First-principles data

r2SCAN molecular dynamics gives the recoil ejection of F from the surface of HF-modified H:Si(100)-(2×1) (0.8 added HF/nm², originally one H per dimer atom) (kick along the outward normal to the F atom, which has 1 F-Si bond to the surface and is outermost, 1.18 nm² cell at 0 K, one trajectory after a recoil of 7.33 eV) a perpendicular kinetic energy E_⊥ of F at 75.3 fs of 0.96 eV.